{"compound": "monoclinic Ga5Al2N5P2", "space_group": "#8", "method": "HSE", "calculated E_gap [eV]": 0.92}
{"compound": "hexagonal ordered Ta0.5Nb0.5Pd3", "space_group": "#187", "method": "r²SCAN", "heat of formation [eV per atom]": -0.43}